Computed values

| formula | case | theory | remark | result |
|---|---|---|---|---|
| decomposition of adsorbed SiFI to adsorbed SiF and adsorbed I on the silicon-terminated (10$\bar{1}$1) face of hexagonal MoSi$_2$ | - | harmonic transition-state theory on RPBE//rev-vdW-DF2 | the surface itself rearranges | log10 k$_f$(200 °C) in s⁻¹ 9.2; log10 k$_f$(300 °C) in s⁻¹ 9.8; log10 k$_f$(400 °C) in s⁻¹ 10.2; log10 of the reverse rate constant in s⁻¹ at 300 °C, per site at unit coverages 5.5 |
| a parallel bilayer of H-MoTe2 sliding from AbA BcB to AbA CaC stacking | at +2% biaxial strain, sites lettered from the bottom, anions in capitals | rev-vdW-DF2 | not checked against measurements | cell parameter a (kept at the isolated-layer value, including the applied strain) 3.593 Å; change in the potential step ΔV = V(vacuum above) − V(vacuum below) 137.1 mV; out-of-plane 2D switchable polarisation (magnitude of ΔP$_z$/2) 0.607 pC/m; C$_{11}$ (2D, monolayer) 75.8 N/m; C$_{12}$ (2D, monolayer) 17.9 N/m |
| O$_2$ interstitial in amorphous Ga-Zn oxide with a cation ratio of Ga:Zn = 1:1 | adjacent to a void, where the 0 charge state is a spin-triplet O$_2$ molecule with one O coordinated to no cation and the other to Zn at 2.39 Å, Fermi energy at the conduction band edge, with respect to gaseous O$_2$ | HSE06 (relaxed in HSE06) | a learned potential made the glass; not checked against measurements, and a related check on crystals missed; without dispersion; one site in one model | E$_{form}$, charge state 0 0.70 eV; E$_{form}$, charge state -1 -0.50 eV; E$_{form}$, charge state -2 -1.02 eV |
| AlN(0001) with a mixed 3:1 NH$_2$:NH$_3$ termination, one group on every top Al atom | (ethylcyclopentadienyl)(pyrrolyl)ruthenium adsorbed, simulation cell cross-section 1.00 nm² | transition-state theory on HSE06-D3(BJ)//r2SCAN+rVV10 | not checked against measurements; the polar slab has an unscreened field | Arrhenius desorption activation energy of the intact molecule at 250 °C 0.73 eV; log10[k$_{des}$,mol (s⁻¹)] at 150 °C 9.0; log10[k$_{des}$,mol (s⁻¹)] at 250 °C 10.7; log10[k$_{des}$,mol (s⁻¹)] at 350 °C 11.8; log10[k$_{des}$,mol (s⁻¹)] at 450 °C 12.6 |
| gas-phase reaction PH2(NiPr2) → PH2(NHiPr) + propene | - | r2SCAN-D4//PBE0-D3(BJ) | not checked against measurements | Δ‡H at 298 K (one step) 261.6 kJ/mol |
| Ba-substituted m-phase ZrO$_2$ (P21/c) with a Ba cation fraction of 9.38% and a compensating O-vacancy fraction of 4.69% | unstressed, disorder represented by a single Zr$_{29}$Ba$_3$O$_{61}$ quasirandom cell | r2SCAN+rVV10 | not checked against measurements | mean optical dielectric constant 4.78 |
| an extra Sb atom in organosilicate glass (SiCOH) with CH2 as a quarter of its bridges | mean over cells' lowest sites | r2SCAN meta-GGA | not checked against measurements; the glass is a bond-switching model | (+1/0) defect level above the top of the valence band 1.79 eV; acceptor ionization energy (0/-1) 4.10 eV |
| clean copper (111) surface | reaction [C2H5S]* + HfCp(NMe2)3 → NMe2* + [C2H5S]Hf(C5H5)(NMe2)2 (HfCp(NMe2)3 = (cyclopentadienyl)tris(dimethylamido)hafnium) at a full inhibitor layer of ethanethiol (bound by EtSH → C2H5S* + ½ H2; 6.1 per nm²), less one molecule per cell,, 10 Pa gas pressure, 1.48 nm² cell | transition-state theory on optB88-vdW//r2SCAN+rVV10 | not checked against measurements; from a constrained structure, not a true saddle; with estimated vibrations | log10(k/s⁻¹) from the adsorbed state at 250 °C -13.0 |
| substrate-free SnO$_2$ film (tetragonal rutile, P42/mnm) with (100) orientation and 4 layers of cations | bare surfaces | r2SCAN+rVV10 | not checked against measurements; the k-mesh can miss a band edge | mean ionization potential (IP) of the top and bottom surfaces 8.41 eV; average electron affinity (EA) of the top and bottom surfaces 6.21 eV; calculated band gap E$_g$ (counting any surface states) 2.2 eV |
| SiO2 on Si(110) | Si atom (bonded to 4 Si at 2.36 to 2.52 Å; 3.5 Å from the defect's centre; 8.5 Å into the Si from the interface) at a Si vacancy (charge 0; 6.7 Å into the Si from the interface) in a stack | r2SCAN ΔSCF on HSE06 geometries | atoms' shifts narrowly missed their lab check; one small model of the interface; the frozen core made Si's shifts 12% too large in test molecules | Si 2p core-level shift relative to the same atom in the defect-free structure 0.15 eV |
| a 4-atom Au cluster on Ag(111) | lowest heaped or upright form | r2SCAN+rVV10 | - | d$_{min}$(Au-Au) in the cluster 2.69 Å; min. distance to a surface silver atom 2.71 Å; Q$_{Bader}$ of the cluster -0.70 e; Hirshfeld net spin population N↑ − N↓ of the cluster 0.0 μ_B; cluster–support adhesion energy, E$_{adh}$ (gas-phase cluster fixed in the adsorbed geometry as reference, positive for binding) 7.15 eV |
| 4H-SiC (P63mc) with N on 2.78% of the Si sites (1.3×10²¹ cm⁻³) | periodic array of neutral dopants, site beside 4 C (quasi-cubic), at the undoped r2SCAN lattice, site symmetry m, no spin-orbit coupling | HSE06 on r2SCAN geometries | not checked against measurements; another form is close in energy, and other methods may prefer it; one dopant per cell can't show mixed charge states | host-band free-carrier count per dopant 0.00 |